Relaxed structures from a DFT study of interstitial Fe in InAl3P4 (P-43m)

They can include metastable forms and reference structures, such as a clean host or a free molecule. Learned potentials proposed many of the starting structures, and made any amorphous part.

A periodic cell (Al18FeIn6P24, charge +1, atomic moments summing to 2.8 μB), relaxed in r2SCAN:
49
Lattice="-5.5794 -5.5794 5.5794 -5.5794 5.5794 5.5794 -5.5794 0 -11.1589" pbc="T T T"
P -9.68 -1.473 -7.035
P -7.01 1.419 -7.015
P -9.686 4.107 -7.041
Al -8.369 -2.817 -5.582
In -5.555 -0.143 -5.58
In -11.141 -0.031 -5.584
Al -8.406 2.743 -5.598
P -9.684 -4.165 -4.131
P -12.592 -1.479 -4.121
P -7.03 -1.512 -4.107
P -9.687 1.418 -4.116
P -12.588 4.102 -4.136
Al -11.13 -2.813 -2.818
Al -13.929 -0.026 -2.796
Al -8.324 -0.01 -2.803
Al -2.731 -0.043 -2.778
Al -11.143 2.767 -2.81
Al -5.536 2.742 -2.705
P -7.01 -4.163 -1.452
P -9.675 -1.47 -1.47
P -4.095 -1.473 -1.455
P -12.611 1.453 -1.473
P -9.656 4.069 -1.478
P -7.018 1.417 -1.431
Fe -11.131 -2.798 0.046
Al -8.325 -2.808 -0.008
In -5.545 -0.037 0.014
In -11.106 0.104 -0.028
Al -8.329 2.77 0.017
P -12.55 -1.492 1.426
P -9.7 -4.157 1.467
P -7.013 -1.483 1.459
P -4.101 1.43 1.463
P -9.66 1.452 1.481
P -6.995 4.098 1.457
Al -5.552 -2.816 2.787
Al -13.929 -0.018 2.791
Al -8.339 -0.032 2.796
Al -2.774 -0.043 2.765
Al -11.133 2.766 2.813
Al -5.556 2.755 2.798
P -7.014 -4.139 4.123
P -9.668 -1.473 4.142
P -7.013 1.425 4.127
Al -8.344 -2.821 5.59
In -11.127 -0.023 5.591
Al -8.344 2.76 5.576
In -5.569 5.554 5.566
P -9.678 1.434 7.035

A periodic cell (Al18FeIn6P24, atomic moments summing to 2.1 μB), relaxed in r2SCAN:
49
Lattice="-5.5794 -5.5794 5.5794 -5.5794 5.5794 5.5794 -5.5794 0 -11.1589" pbc="T T T"
P -7.064 1.44 -7.153
In -5.559 -0.001 -5.665
Al -8.326 2.773 -5.663
Al -8.353 -2.78 -5.633
P -9.677 -4.126 -4.178
P -7 -1.449 -4.188
P -9.658 1.455 -4.182
Al -8.335 -0.004 -2.851
Al -2.755 -0.028 -2.852
Al -11.123 2.797 -2.868
Al -11.147 -2.804 -2.829
P -7.013 -4.128 -1.524
P -4.095 -1.461 -1.509
P -9.688 -1.439 -1.493
P -12.603 1.489 -1.535
P -7.007 1.455 -1.517
P -9.666 4.12 -1.519
In -5.545 0.006 -0.064
In -11.113 0.127 -0.076
Al -8.325 2.796 -0.057
Fe -11.149 -2.794 -0.031
Al -8.333 -2.797 -0.049
P -9.636 -4.104 1.43
P -12.542 -1.447 1.368
P -7.003 -1.446 1.388
P -4.09 1.449 1.394
P -9.656 1.483 1.416
P -6.985 4.118 1.392
Al -5.564 -2.798 2.722
Al -13.92 -0.006 2.721
Al -8.333 -0.003 2.731
Al -2.778 -0.046 2.711
Al -11.135 2.799 2.74
Al -5.535 2.784 2.735
Al -11.104 -2.801 2.754
P -7.017 -4.128 4.06
P -4.113 -1.471 4.064
P -9.665 -1.448 4.072
P -6.997 1.449 4.062
Al -8.333 -2.79 5.528
In -11.128 0.007 5.515
In -5.542 0.004 5.525
Al -8.336 2.778 5.513
P -6.994 -1.451 6.983
P -9.675 1.457 6.973
P -7 4.117 6.954
Al -8.339 0 8.302
P -9.662 -1.451 9.645
In -11.128 0.005 11.089

A periodic cell (Al18FeIn6P24, charge -1, atomic moments summing to 1.5 μB), relaxed in r2SCAN with forces of up to 0.18 eV/Å left:
49
Lattice="-5.5794 -5.5794 5.5794 -5.5794 5.5794 5.5794 -5.5794 0 -11.1589" pbc="T T T"
Al -8.354 0.018 -8.355
P -9.683 -1.443 -7.019
P -7.02 1.446 -7.016
In -11.126 -5.56 -5.562
Al -8.364 -2.804 -5.557
Al -8.327 2.811 -5.568
In -11.11 0.038 -5.549
In -5.539 0.029 -5.541
P -9.687 -4.124 -4.086
P -7.023 -1.452 -4.137
P -12.588 -1.429 -4.11
P -9.674 1.531 -4.053
Al -11.155 -2.796 -2.772
Al -5.584 -2.781 -2.792
Al -13.948 0.002 -2.776
Al -8.318 0.007 -2.777
Al -2.776 0.035 -2.784
Al -11.227 2.813 -2.774
Al -5.65 2.823 -2.767
Fe -8.077 2.959 -2.643
P -15.283 -1.452 -1.452
P -9.68 -1.462 -1.473
P -4.101 -1.452 -1.472
P -9.757 4.112 -1.477
P -7.018 -4.103 -1.432
P -12.625 1.442 -1.437
P -7.024 1.353 -1.367
Al -8.355 -2.767 0.011
In -11.056 0.063 -0.024
Al -8.311 2.822 -0.032
In -5.489 -0.01 0.05
P -12.601 -1.358 1.335
P -1.473 -1.423 1.435
P -9.699 -4.072 1.494
P -7.013 -1.434 1.471
P -9.655 1.507 1.467
P -4.088 1.504 1.481
P -7.024 4.167 1.458
Al -5.567 -2.772 2.806
Al -13.884 -0.021 2.811
Al -8.347 0.026 2.799
Al -5.584 2.825 2.79
P -7.016 -4.104 4.146
P -9.69 -1.442 4.114
P -7.009 1.474 4.138
Al -8.345 -2.747 5.583
In -11.135 0.012 5.575
Al -8.364 2.802 5.574
P -9.688 1.474 7.046

A periodic cell (Al18FeIn6P24, charge -1, atomic moments summing to 1.7 μB), relaxed in r2SCAN:
49
Lattice="-5.5794 -5.5794 5.5794 -5.5794 5.5794 5.5794 -5.5794 0 -11.1589" pbc="T T T"
P -7.055 -1.454 -9.668
P -9.731 -1.452 -7
P -7.065 1.461 -6.994
Al -8.401 -2.788 -5.543
In -11.192 0.003 -5.543
In -5.603 0.001 -5.545
Al -8.406 2.8 -5.548
P -9.744 -4.123 -4.098
P -7.07 -1.444 -4.089
P -9.726 1.459 -4.082
Al -11.202 -2.786 -2.764
Al -5.61 -2.782 -2.764
Al -13.98 0.004 -2.756
Al -2.802 0.022 -2.783
Al -8.381 0.018 -2.729
Al -11.181 2.793 -2.748
Al -5.599 2.796 -2.727
P -7.082 -4.103 -1.434
P -9.739 -1.453 -1.426
P -4.135 -1.458 -1.446
P -12.64 1.456 -1.414
P -7.054 1.481 -1.402
P -9.721 4.119 -1.41
Al -8.413 -2.782 0.039
In -5.591 -0.061 0.045
In -11.187 -0.005 0.047
In -0.033 -0.004 0.012
Al -8.378 2.788 0.06
Fe -5.652 2.808 0.078
P -9.744 -4.111 1.49
P -12.651 -1.455 1.503
P -7.088 -1.455 1.505
P -4.146 1.431 1.492
P -9.737 1.461 1.494
P -7.07 4.143 1.499
Al -5.621 -2.785 2.832
Al -13.989 0.001 2.824
Al -8.416 0.021 2.845
Al -2.818 0.007 2.818
Al -5.624 2.778 2.771
P -4.16 4.115 4.132
P -7.073 -4.116 4.161
P -9.728 -1.444 4.164
P -7.056 1.462 4.158
Al -8.444 -2.797 5.605
In -11.197 0.07 5.611
Al -8.388 2.795 5.605
P -7.084 -1.455 7.061
P -9.725 1.479 7.076

A periodic cell (Al18FeIn6P24, atomic moments summing to 2.1 μB), relaxed in r2SCAN:
49
Lattice="-5.5794 -5.5794 5.5794 -5.5794 5.5794 5.5794 -5.5794 0 -11.1589" pbc="T T T"
P -7.041 1.463 -7.045
Al -8.375 -2.794 -5.596
In -5.564 0.017 -5.619
Al -8.37 2.786 -5.578
P -9.721 -4.15 -4.163
P -7.015 -1.436 -4.14
P -9.709 1.454 -4.133
Al -11.168 -2.786 -2.798
Fe -8.353 -2.814 -2.791
Al -5.576 -2.786 -2.783
Al -13.944 0.004 -2.787
Al -8.368 0.021 -2.789
Al -2.8 0.005 -2.793
Al -11.154 2.784 -2.793
Al -5.588 2.783 -2.787
P -15.275 -1.46 -1.46
P -4.123 -1.453 -1.452
P -12.609 1.457 -1.46
P -9.703 4.113 -1.462
P -7.023 -4.151 -1.416
P -9.724 -1.439 -1.443
P -7.032 1.456 -1.445
Al -8.367 -2.791 0.018
In -11.181 0.02 0.035
In -5.575 0.002 0.001
Al -8.374 2.788 -0.001
P -9.716 -4.125 1.457
P -12.619 -1.467 1.46
P -1.47 -1.47 1.47
P -7.031 -1.449 1.454
P -9.702 1.463 1.465
P -4.122 1.459 1.458
P -7.047 4.121 1.46
Al -5.58 -2.785 2.79
Al -13.95 -0.016 2.787
Al -8.368 0.003 2.785
Al -2.794 0.001 2.793
Al -5.581 2.788 2.789
P -7.044 -4.115 4.114
P -9.692 -1.469 4.108
P -4.13 -1.449 4.126
P -7.039 1.459 4.121
Al -8.368 -2.793 5.58
In -11.121 -0.039 5.604
In -5.588 0.001 5.578
Al -8.374 2.788 5.577
In -5.622 5.541 5.554
P -7.04 -1.454 7.031
P -9.698 1.464 7.042

A periodic cell (Al18FeIn6P24, charge -2), relaxed in r2SCAN with forces of up to 0.11 eV/Å left:
49
Lattice="-5.5794 -5.5794 5.5794 -5.5794 5.5794 5.5794 -5.5794 0 -11.1589" pbc="T T T"
Al -8.346 -0.007 -8.362
P -7 1.456 -7.051
P -9.662 -1.483 -7.029
In -11.127 -0.029 -5.588
In -5.559 -0.046 -5.616
Al -8.333 2.773 -5.585
Al -8.341 -2.83 -5.514
P -9.755 -4.177 -4.201
P -12.582 -1.469 -4.121
P -7.031 -1.411 -4.131
P -9.698 1.46 -4.143
Fe -8.27 -2.982 -2.931
Al -11.062 -2.823 -2.821
Al -5.662 -2.83 -2.823
Al -13.918 0.001 -2.797
Al -8.345 0.002 -2.812
Al -2.805 -0.006 -2.809
Al -11.14 2.785 -2.793
Al -5.569 2.774 -2.814
P -9.643 -1.465 -1.494
P -4.138 -1.488 -1.495
P -12.594 1.452 -1.458
P -7.018 1.463 -1.457
P -9.657 4.128 -1.503
P -7 -4.153 -1.406
Al -8.343 -2.813 -0.048
In -11.134 -0.038 -0.026
In -5.571 -0.024 -0.031
Al -8.375 2.783 -0.017
P -9.7 -4.132 1.426
P -12.601 -1.462 1.449
P -7.022 -1.464 1.444
P -9.706 1.447 1.443
P -4.107 1.433 1.438
P -7.035 4.101 1.458
Al -13.919 0.064 2.745
Al -5.561 -2.795 2.788
Al -8.36 -0.001 2.765
Al -5.569 2.762 2.773
P -7.031 -4.144 4.102
P -9.67 -1.483 4.104
P -7.021 1.436 4.122
P -4.091 4.087 4.09
In -5.576 5.517 5.544
Al -8.334 -2.804 5.576
In -11.15 -0.046 5.56
Al -8.384 2.774 5.561
P -9.697 1.436 7.03
P -7.046 4.094 7.026

A periodic cell (Al18FeIn6P24, charge -1, atomic moments summing to 1.5 μB), relaxed in r2SCAN with forces of up to 0.18 eV/Å left:
49
Lattice="-5.5794 -5.5794 5.5794 -5.5794 5.5794 5.5794 -5.5794 0 -11.1589" pbc="T T T"
P -7.049 1.412 -7.024
Al -8.338 -2.815 -5.561
In -11.131 -0.018 -5.59
In -5.469 0 -5.642
Al -8.369 2.757 -5.573
In -11.124 5.545 -5.586
P -7.028 -1.383 -4.241
P -9.732 -4.098 -4.108
P -9.703 1.436 -4.11
Al -11.23 -2.811 -2.813
Fe -8.112 -2.838 -2.832
Al -5.664 -2.807 -2.796
Al -13.938 -0.002 -2.797
Al -8.324 -0.042 -2.812
Al -2.787 -0.008 -2.812
Al -11.165 2.77 -2.794
Al -5.598 2.762 -2.817
P -9.709 -1.532 -1.538
P -4.128 -1.485 -1.505
P -7.03 1.432 -1.457
P -9.652 4.104 -1.53
P -12.598 1.424 -1.449
Al -8.318 -2.8 -0.046
In -11.108 -0.035 -0.016
In -5.55 -0.023 -0.027
Al -8.37 2.78 -0.022
P -9.675 -4.104 1.442
P -12.605 -1.468 1.425
P -7.028 -1.45 1.428
P -4.105 1.439 1.445
P -7.03 4.103 1.446
P -9.714 1.47 1.456
Al -5.588 -2.797 2.77
Al -13.886 0.038 2.758
Al -8.364 0.005 2.756
Al -2.793 -0.034 2.791
Al -5.574 2.765 2.775
P -7.016 -4.155 4.109
P -9.671 -1.504 4.066
P -4.121 -1.497 4.116
P -7.024 1.434 4.115
P -4.1 4.09 4.099
P -12.588 1.349 4.224
Al -8.356 -2.82 5.549
Al -8.367 2.784 5.549
In -11.065 -0.083 5.597
P -7.061 -1.451 6.995
P -9.683 1.463 7.032
P -7.037 4.103 7.021

A periodic cell (Al18FeIn6P24, charge +1, atomic moments summing to 2.8 μB), relaxed in r2SCAN:
49
Lattice="-5.5794 -5.5794 5.5794 -5.5794 5.5794 5.5794 -5.5794 0 -11.1589" pbc="T T T"
P -7.038 -1.448 -9.696
P -7.059 1.449 -7.023
Al -8.368 -2.776 -5.6
In -5.52 0.034 -5.643
Al -8.386 2.788 -5.573
P -6.998 -1.406 -4.166
P -9.758 -4.156 -4.133
P -9.725 1.46 -4.132
Al -11.234 -2.805 -2.812
Fe -8.361 -2.796 -2.793
Al -2.79 -0.003 -2.787
Al -8.354 0.064 -2.808
Al -11.174 2.785 -2.794
Al -5.587 2.789 -2.778
P -9.705 -1.451 -1.451
P -4.121 -1.457 -1.454
P -12.624 1.452 -1.455
P -9.701 4.092 -1.461
P -7.031 -4.158 -1.404
P -7.027 1.461 -1.439
In -11.193 0.026 0.029
In -5.571 -0.005 -0.003
Al -8.365 2.785 0.01
Al -8.351 -2.801 0.077
P -9.718 -4.131 1.475
P -12.613 -1.469 1.45
P -7.023 -1.436 1.469
P -9.702 1.45 1.46
P -4.129 1.452 1.453
P -7.038 4.129 1.454
Al -5.581 -2.788 2.794
Al -13.951 -0.051 2.79
Al -8.364 0.007 2.798
Al -2.803 0 2.787
Al -11.138 2.804 2.782
Al -5.584 2.78 2.783
P -7.041 -4.118 4.119
P -9.688 -1.469 4.11
P -4.13 -1.455 4.125
P -7.038 1.461 4.127
P -4.112 4.109 4.106
In -5.617 5.526 5.512
Al -8.373 -2.8 5.582
In -11.088 -0.047 5.616
In -5.585 -0.001 5.568
Al -8.366 2.793 5.58
P -7.052 -1.438 7.02
P -9.698 1.47 7.043
Al -8.376 0.005 8.367

A periodic cell (Al36FeIn12P48, charge +2, atomic moments summing to 3.5 μB), relaxed in r2SCAN with forces of up to 0.14 eV/Å left:
97
Lattice="5.5794 11.1589 5.5794 5.5794 5.5794 -11.1589 -5.5794 11.1589 -5.5794" pbc="T T T"
P 1.458 18.198 -15.277
Al 2.792 11.15 -13.935
Al 0.002 13.953 -13.941
Al 2.774 16.736 -13.946
P 4.116 12.617 -12.616
P 1.452 15.284 -12.611
P 4.111 18.191 -12.612
Al 2.798 8.376 -11.156
In 0.006 11.169 -11.159
In 5.574 11.167 -11.158
Al -2.77 13.947 -11.152
Al 2.787 13.95 -11.163
In 0 16.745 -11.161
Al 2.779 19.528 -11.161
In 5.508 22.396 -11.092
P 4.127 9.705 -9.704
P 1.462 12.619 -9.703
P -1.45 15.289 -9.706
P 4.128 15.284 -9.714
P 1.461 18.195 -9.702
P 7.032 18.178 -9.688
P 4.125 20.842 -9.698
Al 2.81 5.572 -8.367
Al -0.001 8.383 -8.367
Al 5.578 8.37 -8.372
Al -2.786 11.152 -8.366
Al 2.787 11.155 -8.385
Al 8.354 11.158 -8.369
Al 0.001 13.949 -8.387
Al 5.579 13.952 -8.386
Al 2.794 16.734 -8.39
Al 8.376 16.736 -8.355
Al 0.006 19.515 -8.367
Al 5.591 19.532 -8.36
Al 2.804 22.31 -8.356
P 4.134 12.607 -7.054
P 1.442 15.301 -7.051
P 4.125 7.038 -7.043
P 1.468 9.707 -7.03
P 7.034 9.702 -7.037
P -1.467 12.64 -7.047
P 7.034 15.266 -7.031
P 4.099 18.207 -7.045
P 9.699 18.198 -7.034
P 1.449 20.867 -7.037
P 7.034 20.861 -7.026
P 4.125 23.775 -7.037
Al 2.784 13.949 -5.678
In 5.654 16.832 -5.65
In 0.005 5.587 -5.572
Al -2.796 8.379 -5.575
Al 2.79 8.351 -5.584
In -0.079 11.108 -5.641
In 5.585 11.158 -5.59
Al -2.807 13.95 -5.578
Al 8.384 13.957 -5.573
In -0.008 16.753 -5.59
Al 2.793 19.547 -5.573
P 1.463 7.034 -4.119
P -1.46 9.699 -4.105
P 4.147 9.68 -4.148
P 1.446 12.595 -4.134
P 7.063 12.593 -4.139
P -1.467 15.303 -4.142
P 4.157 15.298 -4.136
P 9.715 15.284 -4.127
P 1.445 18.208 -4.134
P 7.048 18.204 -4.096
P 4.131 20.869 -4.125
Al 0.007 2.79 -2.771
Al 2.789 5.569 -2.79
Al 0 8.351 -2.79
Al 2.806 11.054 -2.798
Al 5.692 13.938 -2.788
Al -0.084 13.972 -2.788
Fe 2.802 13.967 -2.818
Al 2.775 16.823 -2.778
Al 0.005 19.543 -2.783
P 4.117 7.039 -1.465
P 4.137 12.594 -1.456
P -1.467 18.208 -1.478
P 1.452 4.131 -1.448
P 1.444 9.69 -1.446
P 1.429 15.296 -1.407
P 7.053 15.294 -1.437
P 4.13 18.208 -1.444
P 1.456 20.868 -1.45
In 0.002 0.012 0.002
Al 2.79 8.357 -0.001
In -0.002 11.164 -0.002
In 5.629 11.128 0.072
Al 2.781 13.967 0.082
P 1.457 7.038 1.457
P 4.11 9.699 1.461
P 7.053 12.632 1.474
P 4.144 15.291 1.468
P 1.473 18.199 1.468

A periodic cell (Al36FeIn12P48, atomic moments summing to 2 μB), relaxed in r2SCAN with forces of up to 0.14 eV/Å left:
97
Lattice="5.5794 11.1589 5.5794 5.5794 5.5794 -11.1589 -5.5794 11.1589 -5.5794" pbc="T T T"
P 1.329 18.186 -15.291
Al 0.014 13.96 -13.947
P 1.474 15.305 -12.631
P 4.125 23.808 -12.597
P 4.13 18.194 -12.494
Al 2.79 8.368 -11.159
In 0.008 11.168 -11.173
Al -2.783 13.957 -11.155
Al 2.79 13.957 -11.172
In 0.01 16.748 -11.175
Al 2.798 19.53 -11.086
P 4.102 9.729 -9.713
P 1.461 12.621 -9.714
P 7.013 12.642 -9.702
P -1.448 15.298 -9.71
P 4.135 15.289 -9.723
P 1.436 18.198 -9.679
P 4.133 20.891 -9.681
Al 2.791 5.58 -8.37
Al 0.002 8.372 -8.37
Al 5.51 8.369 -8.378
Al 2.776 11.164 -8.37
Al -0.001 13.946 -8.392
Al 5.567 13.961 -8.366
Al 2.806 16.741 -8.388
Al 8.368 16.738 -8.367
Al 5.581 19.526 -8.371
Al 2.791 22.329 -8.355
P 7.085 9.662 -7.084
P -1.451 12.619 -7.059
P 1.491 15.255 -7.073
P 4.095 7.043 -7.02
P 1.449 9.707 -7.032
P 4.129 12.606 -7.043
P 7.031 15.287 -7.032
P 4.118 18.201 -7.041
P 1.451 20.869 -7.03
P 7.04 20.858 -7.042
P 4.125 23.792 -7.038
In 0.073 16.743 -5.651
Al 2.776 8.373 -5.57
In 5.603 11.15 -5.604
In -0.01 11.175 -5.579
Al -2.754 13.921 -5.563
Al 2.804 13.938 -5.58
Al 8.364 13.961 -5.564
In 5.581 16.751 -5.582
Al 2.793 19.536 -5.58
P 1.457 7.026 -4.123
P -1.444 9.69 -4.139
P 4.139 9.708 -4.144
P 1.469 12.612 -4.132
P 7.037 12.61 -4.125
P 4.131 15.282 -4.134
P 9.709 15.289 -4.123
P -1.439 15.414 -4.135
P 1.468 18.188 -4.13
P 7.039 18.198 -4.12
P 4.139 20.866 -4.139
Fe -2.514 13.66 -3.077
Al 0.013 2.795 -2.786
Al 2.787 5.569 -2.784
Al -0.003 8.352 -2.8
Al 5.569 8.378 -2.782
Al -2.755 11.17 -2.826
Al 2.805 11.159 -2.807
Al -0.014 13.925 -2.823
Al 5.58 13.948 -2.794
Al 2.787 16.72 -2.792
Al 0.004 19.52 -2.806
Al 2.804 22.316 -2.807
P -1.459 7.035 -1.46
P 4.122 7.032 -1.457
P 1.49 9.67 -1.488
P 4.12 12.619 -1.466
P 1.438 15.27 -1.471
P 7.04 15.279 -1.461
P 4.123 18.187 -1.471
P 1.484 20.836 -1.486
P 1.473 4.109 -1.436
In -0.01 22.26 -0.071
In 0.01 5.578 -0.006
Al 2.802 8.359 0.006
In 0.078 11.104 -0.004
In 5.58 11.173 0.001
Al 2.787 13.954 -0.011
In 0.003 16.739 -0.012
In 5.58 16.736 -0.009
Al 2.8 19.512 -0.003
P 4.129 15.279 1.45
P 4.128 9.709 1.453
P 1.466 12.618 1.455
P 7.045 12.62 1.457
P 1.459 18.193 1.455
Al 2.802 5.652 2.781
Al 2.795 16.733 2.783
P 4.121 12.622 4.112

A periodic cell (Al36FeIn12P48, charge -1, atomic moments summing to 1.5 μB), relaxed in r2SCAN with forces of up to 0.17 eV/Å left:
97
Lattice="5.5794 11.1589 5.5794 5.5794 5.5794 -11.1589 -5.5794 11.1589 -5.5794" pbc="T T T"
P 1.356 18.186 -15.254
Al 0.02 13.964 -13.946
P 1.482 15.301 -12.638
P 4.118 23.796 -12.605
P 4.088 18.184 -12.513
Al 2.802 8.368 -11.161
In 0.014 11.168 -11.174
Al -2.78 13.956 -11.154
Al 2.791 13.962 -11.175
In 0.02 16.741 -11.18
Al 2.805 19.531 -11.104
P 4.109 9.729 -9.714
P 1.466 12.619 -9.713
P 7.02 12.631 -9.694
P -1.442 15.293 -9.71
P 4.14 15.296 -9.729
P 1.437 18.198 -9.683
P 4.136 20.893 -9.684
Al 2.8 5.579 -8.368
Al 0.007 8.37 -8.373
Al 5.531 8.371 -8.382
Al -2.771 11.155 -8.381
Al 2.783 11.158 -8.372
Al -0.002 13.938 -8.387
Al 5.567 13.959 -8.375
Al 2.804 16.739 -8.395
Al 5.586 19.528 -8.379
Al 2.794 22.328 -8.36
P 7.073 9.653 -7.069
P -1.456 12.619 -7.053
P 1.495 15.253 -7.075
P 4.101 7.04 -7.02
P 1.453 9.703 -7.031
P 4.131 12.608 -7.044
P 7.033 15.285 -7.036
P 4.122 18.201 -7.047
P 1.453 20.867 -7.035
P 7.046 20.858 -7.044
P 4.125 23.791 -7.04
In 0.004 5.582 -5.585
Al 2.784 8.368 -5.57
In 5.612 11.142 -5.612
In -0.01 11.177 -5.576
Al 2.799 13.931 -5.577
Al 8.374 13.961 -5.569
In 0.072 16.735 -5.649
In 5.583 16.748 -5.584
Al 2.797 19.535 -5.583
Al -2.735 13.935 -5.52
P -1.43 15.427 -4.155
P 1.465 7.024 -4.118
P -1.435 9.679 -4.146
P 4.143 9.709 -4.144
P 1.463 12.616 -4.125
P 7.039 12.615 -4.127
P 4.129 15.281 -4.136
P 9.715 15.291 -4.125
P 1.472 18.192 -4.133
P 7.045 18.197 -4.123
P 4.143 20.866 -4.142
Fe -2.522 13.701 -3.063
Al 0.017 2.797 -2.782
Al -2.779 5.579 -2.8
Al 2.792 5.559 -2.779
Al 0.002 8.356 -2.8
Al 5.567 8.371 -2.786
Al -2.736 11.174 -2.841
Al 2.801 11.158 -2.812
Al -0.069 13.932 -2.842
Al 5.58 13.948 -2.795
Al 2.782 16.714 -2.793
Al 0.004 19.516 -2.801
P -1.453 7.034 -1.458
P 4.122 7.034 -1.456
P 1.49 9.677 -1.482
P 4.119 12.619 -1.466
P 1.426 15.258 -1.485
P 7.041 15.278 -1.461
P 4.124 18.184 -1.476
P 1.478 20.841 -1.483
P 1.483 4.099 -1.432
In 0.022 5.571 -0.006
Al 2.797 8.356 0.009
In 0.049 11.138 -0.029
In 5.581 11.17 -0.001
Al 2.781 13.959 -0.016
In 0.004 16.733 -0.022
Al 2.803 19.515 -0.005
In 0.021 22.292 -0.033
P 4.132 15.279 1.447
P 1.459 18.192 1.449
P 4.129 9.706 1.453
P 1.472 12.616 1.451
P 7.045 12.617 1.457
Al 2.804 5.601 2.778
Al 2.793 11.159 2.789
P 4.129 12.615 4.112

A periodic cell (Al36FeIn12P48, charge +1, atomic moments summing to 2.8 μB), relaxed in r2SCAN with forces of up to 0.21 eV/Å left:
97
Lattice="5.5794 11.1589 5.5794 5.5794 5.5794 -11.1589 -5.5794 11.1589 -5.5794" pbc="T T T"
P 1.458 18.197 -15.272
Al 2.788 16.644 -13.923
P 1.42 15.254 -12.603
P 4.097 18.101 -12.53
In 0.006 11.169 -11.164
In 5.566 11.169 -11.165
Al 2.79 13.943 -11.162
In -0.013 16.74 -11.159
In 5.571 22.32 -11.163
Al 2.788 19.503 -11.067
P 4.115 9.715 -9.709
P 1.462 12.618 -9.702
P 7.004 12.638 -9.709
P -1.458 15.279 -9.707
P 4.126 15.294 -9.722
P 1.425 18.182 -9.675
P 4.133 20.868 -9.689
P 7.029 23.767 -9.703
Al 5.525 8.37 -8.368
Al 2.777 11.154 -8.364
Al 0 13.948 -8.383
Al 5.561 13.962 -8.362
Al 2.804 16.738 -8.376
Al 8.378 16.729 -8.357
Al 5.585 19.528 -8.358
Al 2.783 22.309 -8.358
Al 5.562 25.089 -8.375
P -1.457 12.618 -7.051
P 1.479 15.264 -7.056
P 4.105 7.035 -7.03
P 1.442 9.705 -7.033
P 7.053 9.701 -7.034
P 4.111 12.616 -7.039
P 7.025 15.287 -7.032
P 4.121 18.198 -7.039
P 9.7 18.205 -7.036
P 1.444 20.861 -7.03
P 7.038 20.863 -7.032
P 4.11 23.77 -7.036
In 0.007 5.588 -5.582
Al 2.78 8.378 -5.581
In -0.012 11.165 -5.582
In 5.573 11.204 -5.561
Al 2.786 13.943 -5.567
Al -2.78 13.984 -5.65
Al 8.367 13.963 -5.579
In 5.575 16.747 -5.575
In 0.105 16.802 -5.647
Al 2.802 19.543 -5.582
Al 8.362 19.526 -5.575
P -1.454 15.384 -4.222
P 1.466 7.037 -4.123
P -1.449 9.687 -4.133
P 4.13 9.711 -4.141
P 1.432 12.618 -4.119
P 7.052 12.624 -4.115
P 4.123 15.28 -4.126
P 9.71 15.294 -4.125
P 1.483 18.213 -4.109
P 7.033 18.198 -4.119
P 4.133 20.872 -4.13
Al 2.788 5.57 -2.795
Al 0.004 8.357 -2.793
Al 5.563 8.379 -2.781
Al 2.793 11.165 -2.802
Fe -2.616 13.923 -2.797
Al -0.025 13.959 -2.807
Al 5.58 13.952 -2.788
Al 2.789 16.723 -2.787
Al 8.361 16.736 -2.793
Al 0.005 19.536 -2.795
Al 5.572 19.527 -2.79
Al 2.789 22.318 -2.805
P 1.425 4.134 -1.474
P -1.466 7.04 -1.469
P 4.112 7.033 -1.458
P 1.483 9.685 -1.477
P 4.116 12.62 -1.466
P 1.427 15.275 -1.463
P 7.033 15.283 -1.457
P -1.453 18.214 -1.456
P 4.117 18.188 -1.461
P 1.473 20.857 -1.463
Al 2.798 8.363 0.006
In 0.106 11.115 0.043
In 5.574 11.169 -0.003
Al 8.363 13.948 -0.002
Al 2.788 13.954 -0.011
Al 2.787 19.51 0
P 4.12 15.289 1.438
P 4.127 9.705 1.453
P 1.485 12.629 1.477
P 7.031 12.619 1.455
Al 2.802 5.658 2.754
Al 5.565 13.949 2.772
Al 2.787 16.73 2.783
In 5.57 11.137 5.538
